Calculated properties

crystal; symmetry; theory; result
Cs₃TlV₂Cl₉; C2/m, #12; r2SCAN+U+rVV10; sizes of spin moments (with spin-orbit coupling, V) 2.11 μB
GdCdSbO; P4/nmm; r2SCAN meta-GGA; sizes of spin moments (with spin-orbit coupling, Gd) 6.84 μB
BiMgFe₂O₆; R3, #146; r2SCAN+U; "sizes of spin moments (with spin-orbit coupling, Fe) 3.89 μB; net spin moment (with spin-orbit coupling) 0.93 μB per formula unit"
NiScIO₆; P-31c, #163; r2SCAN meta-GGA; sizes of spin moments (with spin-orbit coupling, Ni) 1.70 μB
Ba2NpO2N2; I4/mmm; r2SCAN meta-GGA; sizes of spin moments (with spin-orbit coupling, Np) 1.13 μB
LiBa2NpS6; C2/m; r2SCAN+rVV10; "sizes of spin moments (with spin-orbit coupling, Np) 1.41 μB; sizes of spin moments (with spin-orbit coupling, S) 0.12 μB"
K₂UGeTe₄; P2/m, #10; r2SCAN+rVV10; sizes of spin moments (with spin-orbit coupling, U) 2.02 μB
KPuO₂(CO₃); P6₃/mmc, #194; r2SCAN meta-GGA; sizes of spin moments (with spin-orbit coupling, Pu) 2.33 μB
Cr₃Pt₅; Cmmm, #65; r2SCAN meta-GGA; "sizes of spin moments (with spin-orbit coupling, Cr) 3.07 μB; net spin moment (with spin-orbit coupling) 3.14 μB per formula unit"
KCuPuS3; Cmcm; r2SCAN meta-GGA; "sizes of spin moments (with spin-orbit coupling, Pu) 3.91 μB; net spin moment (with spin-orbit coupling) 3.86 μB per formula unit"
TlCrP₂O₇; P2₁/c, #14; r2SCAN+U; sizes of spin moments (with spin-orbit coupling, Cr) 2.41 μB
MnIn₅I₇; Cm, #8; r2SCAN+U+rVV10; "sizes of spin moments (with spin-orbit coupling, Mn) 4.51 μB; net spin moment (with spin-orbit coupling) 5.00 μB per formula unit"